Computed values

Compound, Symmetry, Case, lab value, Functional, Remark, Result
SnPbSi (tin lead silicide), "P3m1, No. 156", fixed SnGeSi cell, -, PBEsol, -, mean nearest-neighbour (NN) spacing 2.703 Å; mean bond length between the Pb site and its 4 nearest neighbours 2.836 Å
CuAu-ordered Ga2AsSb, "P-4m2, No. 115", fixed Al2AsSb cell, -, PBEsol, doubtful, elastic stiffness coefficient c13 40.61 GPa; elastic stiffness coefficient c33 91.43 GPa; elastic stiffness coefficient c44 41.88 GPa
O8 Si3 Sn1, "Immm, No. 71", -, -, rigid-ion Morse (force field), -, frequency of the highest optical mode at Γ in the computed cell 1022 cm-1; total energy with respect to the Cmmm-ordered phase -2.950 meV per atom
CdInAlS4, -, sheet, -, HSE06@PBE, doubtful, ionization potential (IP) 5.98 eV
SnZnSe2, P-6m2, -, -, PW91, doubtful: it includes the strain energy of another functional's geometry, E_f -0.35 eV atom⁻¹
TiSn3S8 (titanium tin sulfide), "R-3m, No. 166", +1% [1-100] uniaxial strain, -, PBEsol, -, "strain energy 0.362 meV per atom; uniaxial stress (+ tensile, − compressive) 0.615 GPa"
MoPC, Pmm2, -, -, PBEsol, doubtful: it includes the strain energy of another functional's geometry, E_f 0.59 eV atom⁻¹
Al8 S3 Se5, "Pm, No. 6", -, -, LDA, -, calculated min. direct gap 1.101 eV
MgZnO2 (magnesium zinc oxide), "Pmc21, No. 26", "+3% uniaxial deformation along [100], cell otherwise fixed", -, PBEsol, without LO-TO splitting, top zone-centre optical mode 518 cm-1
M'-YTaO4, P2/c, -1% biaxial strain in the (010) plane, -, LDA, -, hole effective mass (harmonic mean over directions) 2.027 m₀
In1 S4 Sb1, "Cmmm, No. 65", -, -, PBEsol, without LO-TO splitting, top zone-centre optical mode 346 cm-1
intermetallic HfTa2, "Fd-3m, No. 227", fixed HfV2 cell, -, PET-MAD-S 1.6 (machine-learned potential), without LO-TO splitting, top zone-centre optical mode 346 cm-1
Be, "P63/mmc, No. 194", (0001) in-plane biaxial strain of +0.8%, -, PBE, -, DOS near E_F (about ±0.2 eV) 0.068 states/eV per atom
C4 Si3 Ti1, "R3m, No. 160", -, -, PET-OMAD-S+D3(BJ) (machine-learned potential), without LO-TO splitting, top zone-centre optical mode 875 cm-1
S3 Te2 Zn5, "R3m, No. 160", -1% [11-20] uniaxial strain, -, Stillinger-Weber (force field), -, "strain energy 0.948 meV per atom; uniaxial stress (+ tensile, − compressive) -1.313 GPa"
Bi1 La1 O6 Sc1 Ti1, "Pm, No. 6", -, -, optB86b-vdW, doubtful: it includes the strain energy of another functional's geometry, E_f -3.01 eV atom⁻¹
parkerite-type Pd3Bi2Se2, -, (010) in-plane biaxial strain of +2%, -, PBE, -, mean atomic volume 23.5 Å³ per atom
rock-salt VO, "Fm-3m, No. 225", -, -, r²SCAN, not the ground state, net magnetic moment μ 1.46 μ_B/atom
NaI (sodium iodide), "Fm-3m, No. 225", "+2.4% biaxial strain in (001), no Poisson relaxation", -, PBEsol, -, mean nearest-neighbour (NN) spacing 3.196 Å; shortest I nearest-neighbour distance 3.196 Å; longest I bond length in the first coordination shell 3.273 Å
W2Mo, Fmmm, -0.75% uniaxial strain along [010], -, PET-MAD-S 1.6 (machine-learned potential), -, "strain energy 0.830 meV per atom; uniaxial stress (+ tensile, − compressive) -2.242 GPa"
intermetallic Ag3Sn, "Pm-3m, No. 221", -, -, PBE, -, bulk modulus K 78 GPa
TiAl, P4/nmm, "+3% uniaxial strain along [110], other dimensions held", "unstrained TiAl (phase not stated): band gap 0 eV (metallic, no gap)", r²SCAN, -, calculated energy band gap 0.00 eV
Hg3S2Se, P3m1, at 6 GPa, -, PBE0, -, calculated energy band gap 0.52 eV
In3 P1 Sb2, "P3m1, No. 156", fixed In3AsSb2 cell, -, r²SCAN, -, DOS near E_F (about ±0.2 eV) 0.034 states/eV per atom